Simulation summary

| crystal | symmetry | theory | result |
|---|---|---|---|
| monoclinic K<sub>2</sub>MoI<sub>2</sub>Cl<sub>4</sub> | C2/m, monoclinic | HSE06 | calculated direct band gap 1.27 eV |
| hexagonal DyRhBi | P-62m, hexagonal | r²SCAN | free-carrier plasma frequency 2.27 eV; RMS Fermi velocity 2.92 ×10⁵ m/s; λ × ρ<sub>0</sub> 30.9 ×10⁻¹⁶ Ω m²; minimum plasma frequency 2.00 eV; maximum plasma frequency 2.73 eV; figure of merit ρλ along the optimal transport axis 21.3 ×10⁻¹⁶ Ω m² |
| cubic La<sub>6</sub>Si<sub>2</sub>ON | Fm-3m, cubic | r²SCAN | L* (CIELAB colour) 75; a* coordinate in CIELAB color space -1; CIE 1976 b* coordinate 5; metric chroma C*<sub>ab</sub> 5 |
| orthorhombic Au<sub>14</sub>ZnGa | Cmmm, orthorhombic | r²SCAN | absorption cross section per particle volume (C<sub>abs</sub>/V) for a small sphere immersed in water, 400 to 700 nm 28 μm²/μm³; absorption cross section per particle volume (C<sub>abs</sub>/V) for a small sphere immersed in water, 700 to 1350 nm 1.5 μm²/μm³ |
| cubic Y<sub>3</sub>SnB | Pm-3m, cubic | r²SCAN | principal component of the electric field gradient at the yttrium site -24.7 ×10²¹ V/m²; η<sub>Q</sub>(Y) 0.00; principal component of the electric field gradient at the tin site 0.00 ×10²¹ V/m²; principal component of the electric field gradient at the boron site 0.00 ×10²¹ V/m² |
| monoclinic Sc<sub>3</sub>SnTe<sub>2</sub> | C2/m, monoclinic | r2SCAN+rVV10 | worst-axis ρ<sub>0λ</sub> 25.2 ×10⁻¹⁶ Ω m² |
| Eu2Co2GeC | Immm | r²SCAN | europium 5d density of states at the Fermi energy per eV per europium atom 0.14; europium 4f density of states at the Fermi energy per eV per europium atom 1.50; cobalt 3d density of states at the Fermi energy per eV per cobalt atom 0.35; germanium 4s density of states at the Fermi energy per eV per germanium atom 0.010; germanium 4p density of states at the Fermi energy per eV per germanium atom 0.22; carbon 2p density of states at the Fermi energy per eV per carbon atom 0.12 |
| orthorhombic Y<sub>2</sub>NiIr<sub>2</sub> | Immm, orthorhombic | r²SCAN | E<sub>f</sub> -0.71 eV atom⁻¹ |